Formula & Space group & Case & Functional & Remark & Result \\
\hline
bixbyite indium oxide & Ia-3, cubic & nitrogen hopping between interstitial positions, charge state +3 & r2SCAN meta-GGA & - & migration barrier (in all three dimensions) 0.92 eV \\
monoclinic hafnium oxide & - & hydrogen hopping between interstitial positions, charge state +1 & r2SCAN meta-GGA & this method missed its lab check & migration barrier (within the (1 0 0) plane) 0.53 eV \\
zircon-type ZrSiO$_{4}$ & I4$_{1}$/amd, tetragonal & sulfur hopping between interstitial positions, charge state +2 & HSE06 hybrid DFT & - & migration barrier (along [0 0 1]) 1.63 eV \\
AlAs (aluminum arsenide) & - & diffusion of the Be$_{Al}$-v$_{Al}$ complex, charge state -4 & HSE06 hybrid DFT & The guest and the vacancy have formal charges of one sign, so they may repel, and be kept together only by the definition & migration barrier (in all three dimensions) 1.90 eV; top of the highest hop in which the guest moves 1.90 eV \\